Computed values

formula & system & theory & remark & result \\
\hline
short-circuited Au(111)/ZrO₂(001)/Au(111) capacitor with a polar Pca2_1 film & 8 cation layers thick, fcc Au strained to match the film, abrupt interfaces, single domain, polarization referenced to cubic fluorite & r²SCAN+rVV10 & not checked against measurements; an electrode reconstructed & out-of-plane zero-field polarization of the structure at the film center, relative to cubic fluorite 56.3 μC cm⁻²; D (mid-film) 56.8 μC cm⁻²; out-of-plane strain at the film center relative to bulk with the same in-plane lattice parameters -0.5 % \\
short-circuited Pt/o-Hf₀.₅Zr₀.₅O₂/Pt heterostructure (polar Pca2_1 phase, all layers (111)-oriented) & 6 cation planes thick, ordered alloy, fcc Pt strained to fit the film, abrupt single-domain model, polarization counted from cubic fluorite, with Al in place of all the outermost cations and 1/2 O removed for each outermost cation at its top interface, polarized toward the top interface & r²SCAN+rVV10 & not checked against measurements; an electrode reconstructed & out-of-plane zero-field polarization of the structure at the film center, relative to cubic fluorite 35.1 μC cm⁻²; D (mid-film) 36.6 μC cm⁻²; out-of-plane strain at the film center relative to bulk with the same in-plane lattice parameters 0.0 % \\
short-circuited Ru(0001)/Hf₀.₅Zr₀.₅O₂(111)/Ru(0001) capacitor with a polar Pca2_1 film & 6 cation planes thick, ordered alloy, hcp Ru strained to fit the film, abrupt single-domain model, polarization counted from cubic fluorite, with Sc in place of all the outermost cations and 1/2 O removed for each outermost cation at its top interface, polarized toward the top interface & r²SCAN+rVV10 & not checked against measurements & out-of-plane zero-field polarization of the structure at the film center, relative to cubic fluorite 35.7 μC cm⁻²; D (mid-film) 36.7 μC cm⁻²; out-of-plane strain at the film center relative to bulk with the same in-plane lattice parameters 0.1 %; mean out-of-plane polar shift between the cation and anion sublattices in the bulk 0.17 Å \\
short-circuited asymmetric capacitor of tetragonal BaTiO₃ (001) (P4mm) on SrRuO₃(001) with SrO termination, topped by Al(001) & thickness 17 cation planes, TiO₂ ending, SrRuO₃ (cubic perovskite) and Al (fcc) strained to fit the film, abrupt monodomain, downward polarization & r²SCAN+rVV10 & not checked against measurements; an electrode reconstructed; carriers spilled into the film in r2SCAN+rVV10, so barriers and fields reflect a pinned band edge, not the interface & zero-field polarization Pz of the local structure in the middle of the film 37.6 μC cm⁻² \\
T-phase (P4mm) PbZr₀.₅Ti₀.₅O₃ (001) layer between two grounded Cu (001) contacts & 16 cation planes thick, ending in (Zr,Ti)O2 below and PbO above, ordered alloy, fcc Cu strained to fit the film, single domain, polarized away from the top interface & r²SCAN+rVV10 & not checked against measurements; an interface reacted & zero-field polarization Pz of the local structure in the middle of the film 80.9 μC cm⁻²; D (mid-film) 79.8 μC cm⁻²; out-of-plane strain at the film center relative to bulk with the same in-plane lattice parameters -0.3 % \\
shorted metal-insulator-metal capacitor with TaC(110) electrodes and a wurtzite AlN(0001) dielectric & 8 cation layers thick, rock-salt TaC strained to match the film, abrupt interfaces, single domain & r²SCAN+rVV10 & not checked against measurements; an electrode reconstructed & zero-field OOP polarization of the mid-film geometry (layered-hexagonal ref.) 134.9 μC cm⁻²; D (mid-film) 134.6 μC cm⁻²; out-of-plane strain at the film center relative to bulk with the same in-plane lattice parameters 0.0 % \\
shorted metal-insulator-metal capacitor with VN(001) electrodes and a wurtzite Al₀.₆₇Sc₀.₃₃N(0001) dielectric & idealized single-domain stack with sharp interfaces, film of 8 cation planes with minority cations ordered in zigzag chains, its in-plane lattice imposed on VN (NaCl prototype) & r²SCAN+rVV10 & not checked against measurements & zero-field OOP polarization of the mid-film geometry (layered-hexagonal ref.) 99.6 μC cm⁻²; out-of-plane strain at the film center relative to bulk with the same in-plane lattice parameters -0.6 %; mean out-of-plane polar shift between the cation and anion sublattices in the bulk 0.50 Å \\
a shorted capacitor of tetragonal (P42/nmc) ZrO2 (100) between N-ended TiN(111) electrodes & 8 cation planes thick, clamped to the polar phase's lattice, pseudocubic indices, fourfold axis in the plane along the polar phase's long axis, rock-salt TiN strained to fit the film, abrupt single-domain model & r²SCAN+rVV10 & not checked against measurements; an electrode reconstructed & out-of-plane zero-field polarization of the structure at the film center, relative to cubic fluorite 3.1 μC cm⁻²; D (mid-film) 3.1 μC cm⁻²; out-of-plane strain at the film center relative to bulk with the same in-plane lattice parameters 0.3 % \\
SrMoO₃(001)/BaTiO₃(001)/SrRuO₃(001) stack, listed top to bottom, with both electrodes SrO-terminated and tetragonal P4mm BaTiO₃, short-circuited & 17 cation planes thick, ending in TiO2, cubic perovskite SrRuO3 and cubic perovskite SrMoO3 strained to fit the film, abrupt single-domain model, polarized away from the top interface, reached by spontaneous reversal from the opposite polarity & r²SCAN+rVV10 & not checked against measurements; a band edge is near the Fermi level in r2SCAN+rVV10, so carriers may spill into the film & zero-field polarization Pz of the local structure in the middle of the film 31.8 μC cm⁻² \\